DFT results

| Formula | Symmetry | Case | Theory | Remark | Result | experiment |
|---|---|---|---|---|---|---|
| YScIn6 | P4/mmm | - | DFT-r2SCAN | - | room-temperature resistivity 20.3 μΩ cm | - |
| Sr2AsPS6 | R3, rhombohedral | - | MACE-MPA-0+D3(BJ) (machine-learned potential) | - | elastic tensor component C44 2.63 GPa; isotropic Poisson ratio (VRH) 0.409 | - |
| NbRuIrCo | Pmmm, orthorhombic | at 6 gigapascals | DFT-r2SCAN | - | length of lattice vector a 3.740 Å; lattice parameter b 3.766 Å; c 3.830 Å; density 13.70 g/cc; mean NN distance 2.654 Å; shortest Ru–X distance (X in the first shell) 2.654 Å | - |
| VAl | Cmmm, orthorhombic | - | DFT-r2SCAN | - | length of lattice vector a 3.558 Å; lattice parameter b 3.908 Å; c 4.038 Å; density 4.609 g/cc; mean NN distance 2.643 Å; avg. distance from V to its 12 NNs 2.714 Å | - |
| CoSc3N | Pm-3m, cubic | - | DFT-r2SCAN | doubtful | DOS within ~0.2 eV of E_F 0.878 states/eV per atom | - |
| RhPt3B4 | C222 | - | DFT-r2SCAN | doubtful: the cell and its end members may not have kept one structure | energy of mixing ΔE_mix (reference states: PtB and RhB, both in space group I4/mmm) -25.03 meV/atom | - |
| Hf2AlC MAX phase | P63/mmc | - | r2SCAN+SOC | - | enthalpy of formation -0.80 eV per atom | - |
| HfFeNiSi2 | I-4m2 | -1.6% uniaxial strain along [001] | DFT-r2SCAN | - | volume per atom 13.2 Å³/atom | - |
| Sc8Li3Mg | Cm, monoclinic | - | DFT-r2SCAN | doubtful: the cell and its end members may not have kept one structure | energy of mixing ΔE_mix (reference states: Sc2Mg and Sc2Li, both in space group Cmcm) 5.685 meV/atom | - |
| Li2HfCl6 | R-3, rhombohedral | -1% uniaxial deformation along [11-20] | PET-OMat-S+D3(BJ) (machine-learned potential) | - | softest optical mode frequency at q = 0 (negative if unstable) 87.16 cm^-1 | - |
| A15 V3Au | - | - | PET-MAD-S 1.6 (machine-learned potential) | without LO-TO splitting | maximum zone-center phonon frequency (no LO-TO splitting) 250 cm^-1 | - |
| SrTa2O6 | P4/mmm, tetragonal | - | DD-RSH-CAM | - | theoretical E_g^dir 5.055 eV | SrTa2O6 (orthorhombic, Pnma): band gap = 4.4 eV |
| K4NaAg3O4 | I-42m | - | DFT-PBEsol | - | highest zone-center phonon frequency of the computed cell 323.5 cm^-1 | - |
| Cu2ZnSnS4 | I-4 | +3.6% biaxial strain in the (001) plane | DFT-HSE06 | - | theoretical band gap 1.32 eV | - |
| PtCu4 | I4/m, tetragonal | - | DFT-PBEsol | - | B_0 191 GPa | - |
| Ti2Pt2GeSn | R3m, rhombohedral | - | DFT (LDA) | doubtful | static ε_r 24.8 | - |
| Ba2AgCu | R3m, rhombohedral | - | DFT (LDA) | - | enthalpy of formation -0.02 eV per atom | - |
| CsIBr2 | R-3m, rhombohedral | - | DFT-PBEsol | - | enthalpy of formation -1.19 eV per atom | - |
| Cd2ZnSe3 | Cmc21, orthorhombic | - | PET-OMat-S (machine-learned potential) | - | volume per atom 27.7 Å³/atom | - |
| La4Ag3Zn | P4/mmm | at 2 GPa | DFT-r2SCAN | - | length of lattice vector a 3.768 Å; c 14.92 Å; density 7.404 g/cc; mean NN distance 3.239 Å; shortest La–X distance (X in the first shell) 3.200 Å; longest La bond length in the first coordination shell 3.797 Å | - |
| Sr2Hf3O8 | C2/m | - | DFT-HSE06 | - | avg. distance from Hf to its 6 NNs 2.101 Å | - |
| HfPdGeSi | Pmn21 | - | DFT-PBEsol | - | B_0 136 GPa | - |
| Na2MgZnAs2 | P-4m2, tetragonal | - | LMBJ | - | harmonic mean of the directional hole effective masses 0.397 m_0 | - |
| BaPdGe3 | I4mm | at 1 GPa | DFT-HSE06 | - | volume per atom 21.4 Å³/atom | - |
| TiN | P63/mmc, hexagonal | wurtzite starting geometry | DFT-HSE06 | doubtful: it includes the strain energy of another functional's geometry | ΔE relative to the B1 phase 129.6 meV/atom | - |
| Ga2Al2N3As | Cm, monoclinic | - | DFT-r2SCAN | - | length of lattice vector a 12.36 Å; lattice parameter b 3.350 Å; c 5.819 Å; density 4.770 g/cc; mean NN distance 1.983 Å; interaxial angle β in the conventional cell 116.2 degrees | - |
| Ni4MgSb | C2/m, monoclinic | - | optB86b-vdW | doubtful: it includes the strain energy of another functional's geometry | enthalpy of formation -0.11 eV per atom | - |
| InGa3P2Sb2 | P3m1 | on the lattice of InAl3P2Sb2 | DFT-r2SCAN | - | mean NN distance 2.519 Å; average nearest-neighbor distance at the 4-coordinate Ga site 2.572 Å | - |
| SiGe | I212121, orthorhombic | - | DFT-r2SCAN | - | volume per atom 21.4 Å³/atom | - |
| PbZnSe2 | Cm, monoclinic | - | DFT-HSE06 | - | average nearest-neighbor distance at the 4-coordinate Pb site 2.985 Å | - |
| K3Sr3P2Sb | P-62m | - | DFT-PBEsol | - | softest optical mode frequency at q = 0 (negative if unstable) -75.94 cm^-1 | - |
| Pd4Cu3 | R3, rhombohedral | - | EAM (force field) | without LO-TO splitting | maximum zone-center phonon frequency (no LO-TO splitting) 213 cm^-1 | - |